1. orthorhombic ordered In0.5Al0.5PS4 (P222, #16): optB86b-vdW calculated band gap 2.39 eV
2. triclinic K3Na3(NO2)Br5 (P1, #1): r²SCAN calculated band gap 3.16 eV
3. SrZnF4 (I41/a): DD-r2SCANH with spin-orbit coupling calculated band gap 11.08 eV
4. tetragonal LiBiSb2 (P4/mmm, #123): r2SCAN+rVV10 calculated band gap 0.00 eV
5. orthorhombic RbAuTe (Pmma, #51): G0W0 with spin-orbit coupling calculated band gap 1.83 eV
6. LiYSe2 (P3m1): HSE calculated band gap 1.07 eV
7. orthorhombic Rb4Na2(O2)3 (Immm, #71): HSE calculated band gap 3.47 eV
8. rhombohedral Pb3Bi2Se6 (R-3m, #166): HSE calculated band gap 0.86 eV